Calculated properties

GGA-PBEsol run on Nb2RuIr9 (P4/mmm), neutral Ru vacancy, 48-atom host supercell finished: density of states within about 0.4 eV of the Fermi energy = 0.697 states/eV per atom
PET-OMat-S (machine-learned potential) run on AlB2-type NbB2 (P6/mmm), substitutional Re on the Nb site, 1 in every 8 substituted finished: substitution energy = 2.8 eV
r²SCAN run on GaAl6As6Sb (Cm), neutral Al antisite on the As site (site 2 of 6), 42-atom host supercell finished: net μ_spin per cell = 2 Bohr magnetons, maximum local spin moment = 0.335 Bohr magnetons
MS1 run on Ag2Cu3 (P4/mmm) finished: density of states within about 0.2 eV of the Fermi energy = 0.304 states/eV per atom
HSE run on InGa5Sb6 (P2), substitutional Ti on the Ga site (site 2 of 3), 1 in every 10 substituted finished: calculated largest energy gap near the Fermi level = 0.862 eV, calculated HOMO-LUMO energy gap ΔE_HL = 0.862 eV, net μ_spin per cell = 1 Bohr magnetons, maximum local spin moment = 0.959 Bohr magnetons
HSE run on tetragonal PbTiO3 (P4mm), substitutional Re on the Pb site, 1 in every 8 substituted finished: calculated HOMO-LUMO energy gap ΔE_HL = 1.077 eV, net μ_spin per cell = 3 Bohr magnetons, maximum local spin moment = 1.582 Bohr magnetons
r²SCAN run on H4CoO2Br2 (C2/m), substitutional I on the Br site, 1 in every 6 substituted finished: net μ_spin per cell = 9 Bohr magnetons, maximum local spin moment = 2.569 Bohr magnetons
MS1 run on V5Cr3, (110) film, about 8 Å thick finished: density of states within about 0.2 eV of the Fermi energy = 1.014 states/eV per atom
r2SCAN+rVV10 run on (110)-oriented VMnFeGa surface (F-43m), 8.0 Å thick film (remark: doubtful: it includes the strain energy of another functional's geometry) finished: specific surface energy = 2.0 J/m2
MS-PBEl run on MoIr2Al (P4/mmm), (110) surface, 8.0 Å film (remark: doubtful: it includes the strain energy of another functional's geometry) finished: specific surface energy = 3.0 J/m2
PET-OMat-S (machine-learned potential) run on Ba3Al5 (P63/mmc), substitutional In on the Al site (3-fold site), 1 in every 20 substituted finished: substitution energy = -0.4 eV
r2SCAN+D3(BJ) run on FeCl3 (P1), substitutional Se on the Cl site (site 3 of 6), 1 in every 24 substituted finished: net μ_spin per cell = 1 Bohr magnetons, maximum local spin moment = 3.794 Bohr magnetons